Simulation summary

clean In0.5Ga0.5As(110) surface, etch step *GaF + HF(g) → *GaF-F + H (on 1 As) (HF splitting its H-F bond; once the site has reacted with 1 HF), periodic slab with a lateral area of 1.46 nm² by r²SCAN+rVV10 (remark: the alloy is an ordered stand-in) => Ga-F distance at the transition state (a bond that the reaction forms) 1.96 Å, scissile F–H bond length in the transition structure 1.24 Å, lower bound on the magnitude of the TS imaginary frequency 492 cm⁻¹